Simulation summary

Crystal, Symmetry, Case, Functional, Substitutional energy [eV]
SnZnTe2, R3m, "Hg substituting for Zn, 1 in 7", PBE+D3, 0.7